First-principles data

- Sc2CSe in R3m, #160, neutral vacant Sc site (VSc) (3-fold site), supercell size: 28 atoms, reference: pure elements: MACE-MPA-0 (machine-learned potential) ΔEf -1.4 eV
- MgCo4O8 in R3m, #160, neutral native O interstitial (O_i), supercell size: 26 atoms, reference: pure elements: PBEsol ΔEf 1.4 eV
- CuPt-ordered Ga2PAs in R3m, neutral Ga-on-P antisite, 28-atom cell, from the pure elements: PBEsol ΔEf 2.3 eV
- Si3GeSn2 in P3m1, neutral Ge vacancy, 24-atom cell, from the pure elements: PET-OMAD-S (machine-learned potential) ΔEf 2.3 eV
- HfNbS4 in P-3m1, #164, neutral vacant S site (VS) (next to 3 Hf), supercell size: 24 atoms, reference: pure elements: SevenNet-l3i5 (machine-learned potential) (remark: doubtful: it includes the strain energy of another functional's geometry) ΔEf 3.3 eV
- MgZnO2 in P3m1, neutral Zn vacancy, 36-atom cell, from the pure elements: PBE ΔEf 5.5 eV
- alpha-quartz GeO2 in P3221, #154, neutral vacant O site (VO), supercell of 27 atoms, under germanium-rich conditions: PBEsol+D3(BJ) (remark: doubtful: it includes the strain energy of another functional's geometry) ΔEf 0.7 eV
- Ge2SnSiO8 in Immm, #71, neutral vacant O site (VO) (next to 2 Ge and 1 Sn), supercell size: 36 atoms, reference: pure elements: PBE+D3 (remark: doubtful: it includes the strain energy of another functional's geometry) ΔEf 3.1 eV
- PaIr3 in P4/mmm, neutral Ir-on-Pa antisite, under +2.4% of biaxial strain in the (001) plane, 32-atom cell, Ir-rich: r²SCAN (remark: doubtful: it includes the strain energy of another functional's geometry) ΔEf 2.5 eV
- HfTiO4 in P21, neutral Ti vacancy, 24-atom cell, from the pure elements: PBEsol ΔEf 14.8 eV
- ordered Si0.125Ge0.875 in P3m1, #156, neutral Ge on the Si site (GeSi), supercell of 72 atoms, under silicon-rich conditions: PBE (remark: doubtful: it includes the strain energy of another functional's geometry) ΔEf 0.0 eV
- MoN in P63/mmc, #194, neutral vacant N site (VN), supercell of 32 atoms, under nitrogen-rich conditions: r²SCAN ΔEf 1.6 eV
- LaAuAl3 in I4mm, #107, neutral Al on the Au site (AlAu), supercell size: 25 atoms, reference: pure elements: PBE+D3 (remark: doubtful: it includes the strain energy of another functional's geometry) ΔEf 1.4 eV
- AlGaAs2 in Cm, neutral As vacancy (site 4 of 4), 36-atom cell, from the pure elements: optB88-vdW (remark: doubtful: it includes the strain energy of another functional's geometry) ΔEf 3.1 eV
- SnGeSeTe in R3m, #160, neutral Cu interstitial defect (Cu_i), supercell size: 28 atoms, reference: pure elements: PBE (remark: doubtful) ΔEf 1.2 eV
- Pt, neutral H interstitial defect (H_i), supercell size: 27 atoms, reference: pure elements: r²SCAN ΔEf 0.7 eV
- MgTiO3 in C2/m, #12, neutral vacant O site (VO) (3-fold site), supercell size: 30 atoms, reference: pure elements: MACE-MPA-0 (machine-learned potential) ΔEf 5.4 eV
- NbVMo2S8 in P-6m2, #187, neutral Nb on the Mo site (Nb_Mo), supercell size: 36 atoms, reference: pure elements: r²SCAN (remark: doubtful: it includes the strain energy of another functional's geometry) ΔEf -0.7 eV
- La2LuYO6 in Pm, #6, neutral vacant La site (VLa) (site 1 of 2), supercell size: 30 atoms, reference: pure elements: PBEsol ΔEf 12.0 eV
- HfSn3S8 in R-3m, #166, neutral Sn on the S site (SnS) (next to 3 Sn), supercell size: 24 atoms, reference: pure elements: PET-OMAD-S (machine-learned potential) ΔEf 0.8 eV
- Mg2ZnSTe2 in P3m1, #156, neutral vacant Te site (VTe) (next to 4 Mg), supercell size: 24 atoms, reference: pure elements: MACE-MPA-0+D3(BJ) (machine-learned potential) ΔEf 3.6 eV
- VTaSe4 in P-6m2, #187, neutral vacant vanadium site (Va_V), supercell size: 24 atoms, reference: pure elements: PET-OMat-S (machine-learned potential) (remark: doubtful: it includes the strain energy of another functional's geometry) ΔEf 3.8 eV
- GeSi2N4 in R3m, neutral Ge-on-Si antisite (6-fold site), 28-atom cell, from the pure elements: PBE (remark: doubtful: it includes the strain energy of another functional's geometry) ΔEf 2.8 eV
- CoNiSi4 in P4/mmm, #123, neutral Si on the Ni site (SiNi), supercell size: 24 atoms, reference: pure elements: RPBE (remark: doubtful: it includes the strain energy of another functional's geometry) ΔEf 3.3 eV
- TiPtSSe3 in P3m1, #156, neutral vacant Se site (VSe) (site 3 of 3), supercell size: 24 atoms, reference: pure elements: rev-vdW-DF2 (remark: doubtful: it includes the strain energy of another functional's geometry) ΔEf 1.7 eV
- ordered Sn0.375Si0.125Ge0.5 in P3m1, #156, neutral Ge on the Si site (GeSi), supercell size: 32 atoms, reference: pure elements: PBE+D3(BJ) (remark: doubtful: it includes the strain energy of another functional's geometry) ΔEf -0.2 eV
- TiMoS3Se in P3m1, #156, neutral Mo on the Se site (MoSe) (next to 3 Mo), supercell size: 36 atoms, reference: pure elements: PBE (remark: doubtful: it includes the strain energy of another functional's geometry) ΔEf 3.4 eV
- Ge5SnN8 in Pm, neutral N vacancy (site 5 of 8), 28-atom cell, from the pure elements: PBE ΔEf 0.9 eV
- cubic GaN, neutral vacant Ga site (VGa), supercell of 32 atoms, under nitrogen-rich conditions: LDA ΔEf 6.4 eV
- In2Ga2P3As in Pmm2, #25, neutral vacant In site (VIn) (next to 2 As and 2 P), supercell size: 32 atoms, reference: pure elements: PBEsol ΔEf 3.2 eV
- CoNiB in Ima2, neutral O interstitial, 24-atom cell, from the pure elements: PBEsol ΔEf 2.2 eV
- Mg2SnGeO6 in R3, #146, neutral native Sn interstitial (Sn_i), supercell size: 40 atoms, reference: pure elements: vdW-DF2 (remark: doubtful: it includes the strain energy of another functional's geometry) ΔEf 9.1 eV